Calculated properties

1. 2H-aluminium nitride, Ca dopant on an Al site adjacent to a Ti dopant on an Al site (CaAl–TiAl), charge -1, spin 1/2, about Cs symmetry, nucleus: N with 2 Al at 1.84 Å, 1 Ti at 1.90 Å and 1 Ca at 2.26 Å, 1.9 Å from the atom with the most spin: PBEsol on HSE06 geometries isotropic hyperfine parameter A$_{iso}$ of ¹⁴N -3.35 MHz, nitrogen-14 anisotropic hyperfine parameter (A∥ − a)/2 -0.69 MHz, C$_{Q}$(¹⁴N) 0.48 MHz, net spin within the atom's Voronoi cell -0.003 electrons